Computed values

rev-vdW-DF2//r2SCAN+rVV10 gives an inhibitor layer of butanoic acid (bound by nPrCOOH + OH* → C4H7O2* + H2O) on OH-terminated amorphous SiO$_{2}$ (4.1 OH nm⁻²) (simulation cell cross-section 1.45 nm²) (remark: r2SCAN+rVV10 missed its lab check on layers' densities and losses; one patch of a glass that a learned potential made; the slab has a lower form) a saturation coverage (until sites run out or further molecules gain over 0.7 eV less than the first) of 3.4 molecules per nm².
r2SCAN+rVV10 gives an inhibitor layer of pentanenitrile (bound by BuCN → C5H8N* + ½ H2) on bare Cu(111) surface (simulation cell cross-section 1.48 nm²) (remark: this method missed its lab check on layers' densities and losses; the full layer is unfavourable at 200 °C and 100 Pa; this layer may not form) a saturation coverage (until sites run out or further molecules gain over 0.5 eV less than the first) of 6.1 molecules per nm².
ωB97M-V//r2SCAN+rVV10 gives an inhibitor layer of pentanenitrile (bound by BuCN + H* → C5H10N*) on OH-terminated amorphous Al$_{2}$O$_{3}$ (7.2 OH nm⁻²) (simulation cell cross-section 1.11 nm²) (remark: r2SCAN+rVV10 missed its lab check on layers' densities and losses; one patch of a glass that a learned potential made; sensitive to the site; the slab has a lower form; this layer may not form) a saturation coverage (until sites run out or further molecules gain over 0.5 eV less than the first) of 4.5 molecules per nm².
optB88-vdW//r2SCAN+rVV10 gives an inhibitor layer of benzenethiol (bound by PhSH + OH* → C6H5S* + H2O) on amorphous HfO2 with 6.7 OH per nm² (1.19 nm² cell) (remark: r2SCAN+rVV10 missed its lab check on layers' densities and losses; one patch of a glass that a learned potential made; the full layer is unfavourable at 200 °C and 100 Pa) a saturation coverage (until sites run out or further molecules gain over 0.7 eV less than the first) of 4.2 molecules per nm².
rev-vdW-DF2//r2SCAN+rVV10 predicts that an inhibitor layer of 1,2,4-triazole (bound by triazole → C2H3N3*) on bare Ru(0001) (1.57 nm² cell) (remark: r2SCAN+rVV10 missed its lab check on layers' densities and losses) has a saturation coverage (until sites run out or further molecules gain over 1.6 eV less than the first) of 3.8 molecules per nm².
rev-vdW-DF2//r2SCAN+rVV10 gives an inhibitor layer of hexanethiol (bound by HexSH → C6H13* + S* + ½ H2) on bare Mo(110) surface (simulation cell cross-section 1.54 nm²) (remark: r2SCAN+rVV10 missed its lab check on layers' densities and losses; the first product reacted further; this form may be reached only by further steps) a saturation coverage (until sites run out or further molecules gain over 1.6 eV less than the first) of 2.6 molecules per nm².
r2SCAN+rVV10 gives an inhibitor layer of 1,2,4-triazole (bound by triazole → C2H3N3*) on bare W(110) surface (simulation cell cross-section 1.48 nm²) (remark: this method missed its lab check on layers' densities and losses; sensitive to the site) a saturation coverage (until sites run out or further molecules gain over 2.5 eV less than the first) of 2.7 molecules per nm².